Within anisotropic Eliashberg theory in PBEsol, trigonal RhPtPbSb (P3m1, trigonal) is found to have a superconducting transition temperature from anisotropic Eliashberg theory of 1.5 K. cubic Na₃Mg (Pm3̄m, cubic) was studied in anisotropic Eliashberg theory in PBEsol, where its superconducting transition temperature from anisotropic Eliashberg theory equals 0.0 K. PtCuBe4 (F-43m) was studied in anisotropic Eliashberg theory in PBEsol, where its superconducting transition temperature from anisotropic Eliashberg theory equals 0.0 K. Within anisotropic Eliashberg theory in PBEsol, tetragonal Tc₂BeSi₂ (I4/mmm, tetragonal) is found to have a superconducting transition temperature from anisotropic Eliashberg theory of 23.6 K.